Simulation summary

[GGA-PBE] trigonal ordered Al0.75Ga0.25N in P3m1, +3% [1-100]/[0001] shear strain: directionally averaged hole effective mass (harmonic mean) = 0.816 m₀, E(ε) − E(0) = 3.182 meV per atom, shearing stress = 3.114 GPa
[GFN1-xTB (tight binding)] trigonal ordered MoS1.25Se0.75 in P3m1, -2.4% isotropic strain within the (0001) plane (remark: doubtful: it relaxed to a cell whose proportions differ from the given one's by over 8%): directionally averaged hole effective mass (harmonic mean) = 1.127 m₀, E(ε) − E(0) = 12.14 meV per atom, average of the two in-plane principal stresses (tension taken as positive) = -4.505 GPa
[GGA-PBEsol] cubic hafnium cobalt iridium antimonide (Hf4CoIr3Sb4) in P-43m, ε_[111] = +3%, uniaxial: directionally averaged hole effective mass (harmonic mean) = 0.324 m₀, E(ε) − E(0) = 10.88 meV per atom, uniaxial normal stress (compression negative) = 5.818 GPa
[PW91] Ge2SiN4 in Pm (remark: doubtful): directionally averaged hole effective mass (harmonic mean) = 1.440 m₀
[LDA] orthorhombic scandium tantalum oxide (ScTaO4) in Cmc2_1 (remark: doubtful): directionally averaged hole effective mass (harmonic mean) = 1.444 m₀
[PBEsol+D3(BJ)] w-BN, ε_[0001] = -3%, uniaxial: directionally averaged hole effective mass (harmonic mean) = 0.754 m₀, E(ε) − E(0) = 19.09 meV per atom, uniaxial normal stress (compression negative) = -35.11 GPa
[GGA-PBEsol] orthorhombic magnesium zinc oxide (MgZn2O3) in Cmc2_1, -3% isotropic strain within the (001) plane (remark: doubtful: the differences between the cells may be largely numerical noise or rounding): directionally averaged hole effective mass (harmonic mean) = 0.763 m₀
[GGA-PBEsol] CaCO3 in Pnma, -0.8% biaxial strain in the (001) plane: directionally averaged hole effective mass (harmonic mean) = 2.580 m₀, E(ε) − E(0) = 0.459 meV per atom, average of the two in-plane principal stresses (tension taken as positive) = -0.671 GPa
[r2SCAN+D3(BJ)] hexagonal calcium gallium nitride (Ca6GaN5) in P6_3/mcm, using the Sr6GaN5 cell parameters: directionally averaged hole effective mass (harmonic mean) = 2.811 m₀, Voigt–Reuss–Hill shear modulus = 16.75 GPa, E_VRH = 42.50 GPa, C11 = 84.81 GPa, C12 = 21.95 GPa
[PBE+D3(BJ)] tetragonal zinc lead oxide (ZnPb3O4) in P4mm, ε_[100] = -0.5%, uniaxial: directionally averaged hole effective mass (harmonic mean) = 1.926 m₀, E(ε) − E(0) = 0.020 meV per atom, uniaxial normal stress (compression negative) = -0.040 GPa
[rVV10] Ge2SbGaS5 in P3m1 (remark: doubtful: the gap is so narrow that the bands may be inverted): directionally averaged hole effective mass (harmonic mean) = 0.640 m₀
[GGA-PBE] monoclinic indium aluminum gallium oxide (In2AlGaO6) in Cm, -0.75% isotropic strain within the (001) plane (remark: doubtful): directionally averaged hole effective mass (harmonic mean) = 3.399 m₀
[r2SCAN+rVV10] triclinic GeO6SiSn in P1, -3% isotropic strain within the (001) plane (remark: doubtful): directionally averaged hole effective mass (harmonic mean) = 4.883 m₀
[GGA-PBEsol] trigonal scandium thallium molybdenum oxide (ScTlMo2O8) in P-3m1, ε_[0001] = +1.2%, uniaxial (remark: doubtful): directionally averaged hole effective mass (harmonic mean) = 1.216 m₀
[r²SCAN] rhombohedral gallium scandium oxide (Ga3ScO6) in R3, using the Ga3AlO6 cell parameters: directionally averaged hole effective mass (harmonic mean) = 2.025 m₀, Voigt–Reuss–Hill shear modulus = 108.3 GPa, E_VRH = 290.5 GPa, C11 = 482.1 GPa, C12 = 269.6 GPa
[SCAN] orthorhombic rubidium lithium tantalum oxide (RbLiTa2O6) in Pmm2, ε_[100] = +2%, uniaxial (remark: doubtful): directionally averaged hole effective mass (harmonic mean) = 1.758 m₀
[GGA-PBEsol] triclinic lithium bismuth vanadium oxide (LiBiV4O12) in P-1, at p = 7.5 GPa: directionally averaged hole effective mass (harmonic mean) = 0.809 m₀
[GGA-PBE] trigonal gallium indium nitride (GaIn2N3) in P-3m1, using the AlIn2N3 cell parameters (remark: doubtful): directionally averaged hole effective mass (harmonic mean) = 0.607 m₀
[GGA-PBE] phenacite-type Ge3N4, ε_[0001] = +1.5%, uniaxial: directionally averaged hole effective mass (harmonic mean) = 1.761 m₀, E(ε) − E(0) = 2.917 meV per atom, uniaxial normal stress (compression negative) = 4.877 GPa
[PBE+U] tetragonal CuO6Pb2Te in I4/m, +1% isotropic strain within the (001) plane: directionally averaged hole effective mass (harmonic mean) = 0.754 m₀, max. atomic spin moment m_s = 0.723 μB
[GGA-PBE] triclinic potassium molybdenum sulfide (KMoS2) in P-1, ε_[100] = -2%, uniaxial (remark: doubtful): directionally averaged hole effective mass (harmonic mean) = 2.177 m₀
[r2SCAN+D3(BJ)-ATM] orthorhombic barium zirconium titanium oxide (Ba3ZrTi2O9) in Amm2, +2% isotropic strain within the (001) plane (remark: doubtful): directionally averaged hole effective mass (harmonic mean) = 1.486 m₀
[r²SCAN] tetragonal HLiO in P4/nmm, -1% isotropic strain within the (001) plane: directionally averaged hole effective mass (harmonic mean) = 1.813 m₀
[r2SCAN+D4] monoclinic ordered CdSe0.4Te0.6 in Cm: directionally averaged hole effective mass (harmonic mean) = 0.217 m₀
[GGA-PBEsol] tetragonal barium lanthanum gallium oxide (BaLaGaO4) in I4mm: directionally averaged hole effective mass (harmonic mean) = 1.583 m₀
[GGA-PBEsol] orthorhombic thallium bismuth iodide (TlBiI4) in Cmmm: directionally averaged hole effective mass (harmonic mean) = 0.406 m₀
[PBEsol+D3(BJ)] CdPbTe2 in P3m1: directionally averaged hole effective mass (harmonic mean) = 0.408 m₀
[r²SCAN] In2GaAlSb4 in P-4m2: directionally averaged hole effective mass (harmonic mean) = 0.073 m₀
[WC] orthorhombic GeO4Ti in Pmmm, +2% axial strain along [100] at fixed cross-section: directionally averaged hole effective mass (harmonic mean) = 1.710 m₀
[GGA-PBEsol] trigonal tin hafnium sulfide (Sn2HfS6) in P-3m1, (0001) in-plane biaxial strain of -3%, no out-of-plane cell relaxation: directionally averaged hole effective mass (harmonic mean) = 0.350 m₀
[GGA-PBEsol] tetragonal strontium calcium hafnium oxide (SrCaHf2O6) in I-42m, -2.4% isotropic strain within the (001) plane (remark: doubtful): directionally averaged hole effective mass (harmonic mean) = 0.830 m₀
[PBE+D3(BJ)] monoclinic scandium tantalum chloride (ScTaCl8) in P2 (remark: doubtful): directionally averaged hole effective mass (harmonic mean) = 2.238 m₀